With r²SCAN, we obtain for a (021) slab of HfTi$_{2}$O (space group #65) a surface energy of 2.1 J/m².